Simulation summary

β-Ga2O3 (space group C2/m), Mg on Ga's site, on the Ga site with 6 O neighbours at a mean 2.00 Å, net spin 1 μB at charge 0 and 0 μB at charge -1 / DD-r2SCAN (remark: this level is far from its measurements) / transition level above valence band (0/-1) 1.60 eV / transition level below conduction band (0/-1) 3.95 eV [experimental value: Ga2O3 (β, C2/m): defect level above the valence band 1.05 eV (for Mg, acceptor, peak specific to Mg doping, approximate, PICTS)]
initially bare β-Si3N4(10-10), after adsorbing 4.5 HCl per nm², 1.32 nm² cell / r2SCAN+rVV10 (remark: a rebuilt layer, which a real surface needn't reach) / number of broken back bonds in the cell 3
gas-phase dissociation Ru(CO)3(py) → Ru(CO)3 + pyridine, py: pyridine / r2SCAN-D4//ωB97X-D3(BJ) (remark: not checked against measurements) / bond dissociation energy at 0 K 1.71 eV
bare TiN (100) substrate, C atom (bonded to O and Co, and to Ti of the surface) of intact adsorbed CoCp(CO)2, coverage 0.86 per nm² / RPBE ΔSCF on r2SCAN+rVV10 geometries (remark: its lab check passed, but had no case like this; partly dissociated, with a bond stretched by over 18%) / core-level C 1s binding energy (from the Fermi level, calibrated to one measured line) 285.79 eV
amorphous Al2O3 with 7.2 OH per nm², MoO2Cl2 adsorbed on a full inhibitor layer of butyltrihydroxysilane (bound by Si(nBu)(OH)3 + OH* → SiC4H11O3* + H2O; 3.6 per nm²), 1.11 nm² cell / rev-vdW-DF2//r2SCAN+rVV10 (remark: not checked against measurements; includes a rearrangement of the surface; one patch of a glass that a learned potential made; the slab has a lower form) / molecular adsorption energy (negative if bound) -0.43 eV
the reaction CH3CNHCH3* → CH3CNHCH2* + H* on Ru(10-15) / rev-vdW-DF2 (remark: this method missed its lab check) / activation barrier from the adsorbed reactant 0.61 eV
threefold-coordinated Si atom bonded to two N and one O, close to the Si4O5N2/Si(001) interface, 4.1 Å into the amorphous Si4O5N2 from interface 1, total charge 0, reaction: Si-Cl + H2O → Si-OH + HCl / DFT (r2SCAN) (remark: one path at one site in one model; an end point may not be fully relaxed; the path dips below its start; not checked against measurements) / energy of the initial state relative to the neutral passivated site alone and H2O in the gas -0.24 eV
IGZO (ZnInGaO4) (space group R3m, No. 160), Sb-on-Zn substitution, in the growth that favours it most, with chemical potentials relative to the elements of 0 eV for Sb and -0.92 eV for Zn / r2SCAN with HSE06 band edges (remark: an unsure finite-size correction; not checked against measurements) / formation energy with Fermi level at valence band top (charge +3) -5.64 eV / formation energy with Fermi level in mid gap -1.10 eV
the Σ9 (221)[1-10] symmetric tilt grain boundary in bcc Ta / DFT (r2SCAN) (remark: not checked against measurements) / work of cleaving the perfect crystal on the boundary's planes 5.74 J/m²
clean W(110) surface, reaction Hf(NMe2)4 → Hf(NMe2)3* + NMe2* (Hf(NMe2)4 = tetrakis(dimethylamido)hafnium) at a full inhibitor layer of trimethoxy(propyl)silane (bound by Si(nPr)(OMe)3 → SiC5H13O2* + CH2O* + ½ H2; 2.0 per nm²), 1.48 nm² cell, gas at 10 Pa / transition-state theory on r2SCAN+rVV10 (remark: not checked against measurements; the inhibitors move aside, over an unknown barrier; with estimated vibrations) / log10 of the prefactor of the reaction from the adsorbed state in s⁻¹ (250 °C) 8.2 / log10 of the rate constant of the reaction from the adsorbed state in s⁻¹ (250 °C) -7.4
gaseous InHCl2 / ωB97X-D3(BJ) / dipole moment 2.61 D
the reaction Rh(CH3C(O)CHC(CH2)O)* → Rh* + CH3C(O)CHC(CH2)O* on Rh(211) / optB88-vdW//rev-vdW-DF2 (remark: the same calculation in rev-vdW-DF2 missed its lab check; the barrier may be far too high, as the path may not begin at the reactant's lowest pose) / activation barrier from the adsorbed reactant 1.06 eV
amorphous In-Ga-Zn oxide (In:Ga:Zn = 4:2:3), H atom (of a hydroxyl; nearest O at 1.005 and 1.69 Å; its O has Zn at 1.97 Å (which has 4 O), In at 2.15 Å (5 O), Zn at 2.24 Å (4 O)) at interstitial H (charge +1; as a hydroxyl; nearest metals Zn at 2.4 Å, In at 2.5 Å, Zn at 2.6 Å, In at 2.7 Å and Ga at 3.0 Å) / LAK on r2SCAN geometries (remark: such values missed their lab check, which had only other elements; a learned potential made the glass) / quadrupole coupling C_Q of ²H 0.181 MHz / field-gradient asymmetry η 0.09
alpha-quartz SiO2 (space group P3221), interstitial Ag, net spin 1 μB at charge 0 and 0 μB at charge -1, in a metastable form at charge 0 / hybrid DFT (HSE06) (remark: one charge is never the lowest (negative U); such values missed their lab check) / emission width at 0 K (electron capture at charge 0) 0.63 eV / emission width at 0 K (hole capture at charge -1) 0.60 eV
the reaction CH2OH* → CHOH* + H* on Si-terminated hexagonal MoSi2(10-11) / harmonic transition-state theory on rev-vdW-DF2 (remark: this method missed its lab check on barriers; the surface itself rearranges) / log10 of the forward rate constant in s⁻¹ (200 °C) 4.9 / log10 of the forward rate constant in s⁻¹ (300 °C) 6.4 / log10 of the forward rate constant in s⁻¹ (400 °C) 7.5
polar orthorhombic (Pca21) Hf0.5Zr0.5O2 with Sc on 6.25% of the cation sites, compensating vacancies on 1.56% of the O sites and uncompensated vacancies on 3.12% of the O sites, stress-free, one quasi-random Hf15Zr15Sc2O61 cell, uniform polarization reversal with oxygen crossing the cation planes, through Pbcm / HSE06 on r2SCAN+rVV10 geometries / calculated band gap (at the transition state) 1.68 eV